{"compound": "C13H10Ag3As2NO5", "space_group": "P-1", "method": "r²SCAN+rVV10", "Ag 4d orbital occupancy per atom": 9.8, "centroid of the occupied Ag 4d PDOS (E_VBM = 0) [eV]": -2.33, "C 2p orbital occupancy per atom": 2.9, "centroid of the occupied C 2p PDOS (E_VBM = 0) [eV]": -5.25, "As 4s orbital occupancy per atom": 0.7, "centroid of the occupied As 4s PDOS (E_VBM = 0) [eV]": -10.46}
{"compound": "Re5Co2P12", "space_group": "Pnnm", "method": "DFT (r2SCAN)", "Re 5d orbital occupancy per atom": 6.1, "EF-referenced center of mass of the occupied Re 5d partial DOS [eV]": -3.33, "Co 3d orbital occupancy per atom": 8.0, "EF-referenced center of mass of the occupied Co 3d partial DOS [eV]": -2.34, "P 3p orbital occupancy per atom": 3.4, "EF-referenced center of mass of the occupied P 3p partial DOS [eV]": -4.49}
{"compound": "Ni6AsP", "space_group": "Amm2", "method": "DFT (r2SCAN)", "P 3p orbital occupancy per atom": 3.8, "EF-referenced center of mass of the occupied P 3p partial DOS [eV]": -5.96}
{"compound": "Cs2ThU3O12", "space_group": "R-3m", "method": "DFT (r2SCAN)", "U 6d orbital occupancy per atom": 1.7, "centroid of the occupied U 6d PDOS (E_VBM = 0) [eV]": -2.99, "U 5f orbital occupancy per atom": 2.4, "centroid of the occupied U 5f PDOS (E_VBM = 0) [eV]": -1.72, "O 2p orbital occupancy per atom": 4.6, "centroid of the occupied O 2p PDOS (E_VBM = 0) [eV]": -1.87}
{"compound": "Hf(P2S6)2", "space_group": "I4_1/a", "method": "DFT (r2SCAN)", "Hf 5d orbital occupancy per atom": 2.5, "P 3p orbital occupancy per atom": 2.8, "S 3p orbital occupancy per atom": 4.4, "centroid of the occupied S 3p PDOS (E_VBM = 0) [eV]": -2.57}
{"compound": "Mg2In3Sn3", "space_group": "Pmmm", "method": "DFT (r2SCAN)", "In 5s orbital occupancy per atom": 1.4, "EF-referenced center of mass of the occupied In 5s partial DOS [eV]": -4.91, "In 5p orbital occupancy per atom": 2.0, "EF-referenced center of mass of the occupied In 5p partial DOS [eV]": -3.80, "Sn 5s orbital occupancy per atom": 1.6, "EF-referenced center of mass of the occupied Sn 5s partial DOS [eV]": -6.72}
{"compound": "SrLaI2Br2", "space_group": "C2/c", "method": "r²SCAN+rVV10", "Br 4p orbital occupancy per atom": 5.5, "EF-referenced center of mass of the occupied Br 4p partial DOS [eV]": -5.99}
{"compound": "LaPd8Au4", "space_group": "I4/mmm", "method": "DFT (r2SCAN)", "La 5d orbital occupancy per atom": 1.8, "EF-referenced center of mass of the occupied La 5d partial DOS [eV]": -2.83, "La 4f orbital occupancy per atom": 0.2, "EF-referenced center of mass of the occupied La 4f partial DOS [eV]": -1.88, "Pd 4d orbital occupancy per atom": 9.4, "EF-referenced center of mass of the occupied Pd 4d partial DOS [eV]": -1.94}